[LAK] orthorhombic cobalt monophosphide (CoP) (Pnma), Cu substitutional on Co, substituted fraction x = 1/16: N(E) within ~0.4 eV of EF = 0.463 states/eV per atom
[LAK] BaPtSi3 (I4mm), neutral Ba vacancy, 25-atom cell (remark: doubtful: the average over energy may be far from the value at the Fermi level itself, and can even change the other way): N(E) within ~0.4 eV of EF = 0.329 states/eV per atom
[r²SCAN] rhombohedral Si3C (R-3m), S substitutional on C, substituted fraction x = 1/8: N(E) within ~0.4 eV of EF = 0.094 states/eV per atom
[r²SCAN] Cu2Sb-type MnAlGe (P4/nmm), Si substituting for Ge, 25% Si: N(E) within ~0.4 eV of EF = 0.334 states/eV per atom, spin polarisation near the Fermi level = 31.35 %, total spin moment ms of the cell = 9.284 μB, maximum local spin moment = 2.515 μB
[AM05] rhombohedral ordered Ta0.5Nb0.5C (R-3m), B substitutional on C, substituted fraction x = 1/14: N(E) within ~0.4 eV of EF = 0.329 states/eV per atom
[PBE] trigonal Si6CGe5 (P3m1), neutral vacancy on the Si sublattice (site 6 of 6), simulation box of 36 atoms: N(E) within ~0.4 eV of EF = 0.162 states/eV per atom
[r²SCAN] In3AsP2 (P4mm): N(E) within ~0.4 eV of EF = 0.344 states/eV per atom
[PBE] LaCu2Si2 (I4/mmm), Pt substituting for Cu, 1 in 10: N(E) within ~0.4 eV of EF = 0.309 states/eV per atom
[optB88-vdW] ordered W0.5Mo0.5Te2, isolated sheet: N(E) within ~0.4 eV of EF = 0.244 states/eV per atom
[AM05] trigonal GaIn2Sb3 (P3m1), Hg substitutional on In (site 2 of 2), substituted fraction x = 1/8: N(E) within ~0.4 eV of EF = 0.150 states/eV per atom
[LDA (VWN)] hexagonal FeMoB (P-62m): N(E) within ~0.4 eV of EF = 0.743 states/eV per atom, spin polarisation near the Fermi level = 5.27 %, maximum local spin moment = 1.004 μB
[PBE] rhombohedral NbTaCN (R3m), O substitutional on N, 25% O doping: N(E) within ~0.4 eV of EF = 0.317 states/eV per atom
[PBE] tetragonal Mn2LiSe4 (I41/amd), neutral Li antisite on the Mn site, simulation box of 28 atoms: N(E) within ~0.4 eV of EF = 0.398 states/eV per atom, spin polarisation near the Fermi level = 27.37 %, total spin moment ms of the cell = 21.8 μB, maximum local spin moment = 3.375 μB
[PBEsol] triclinic Zr8C3N5 (P1), neutral vacancy on the C sublattice (site 3 of 3), simulation box of 32 atoms: N(E) within ~0.4 eV of EF = 0.275 states/eV per atom
[PW91] tetragonal PbCaBa2O (P4/mmm): N(E) within ~0.4 eV of EF = 0.254 states/eV per atom
[PBEsol] Ti2CuAl (Pmmm): N(E) within ~0.4 eV of EF = 0.951 states/eV per atom
[optB88-vdW] trigonal NbTa2C3 (P-3m1): N(E) within ~0.4 eV of EF = 0.326 states/eV per atom
[PBEsol] rhombohedral cadmium silicon arsenide (CdSiAs2) (R3m), neutral vacancy on the Si sublattice, simulation box of 28 atoms: N(E) within ~0.4 eV of EF = 0.269 states/eV per atom
[PBEsol] orthorhombic NbTiSi4 (F222), Hf substitutional on Ti, substituted fraction x = 1/6: N(E) within ~0.4 eV of EF = 0.269 states/eV per atom
[PBE] Ag (Fm-3m), neutral Ag vacancy, 27-atom cell (remark: doubtful: the k-mesh, or the interpolation on it, may be too coarse): N(E) within ~0.4 eV of EF = 0.334 states/eV per atom
[vdW-DF-cx] Heusler TiRu2Al (Fm-3m), Hf substituting for Ti, 1 in 8 (remark: doubtful): N(E) within ~0.4 eV of EF = 0.729 states/eV per atom
[PBE] monoclinic Ta3Si3C5 (Cm): N(E) within ~0.4 eV of EF = 0.185 states/eV per atom
[PBEsol] tetragonal NiCoSi4 (P4/mmm), Ge substitutional on Si, (001)-oriented, in-plane biaxial strain of -1%, 1 of 16 sites doped: N(E) within ~0.4 eV of EF = 0.190 states/eV per atom
[vdW-DF-cx] trigonal Pt6Ge2Si (P31m): N(E) within ~0.4 eV of EF = 0.216 states/eV per atom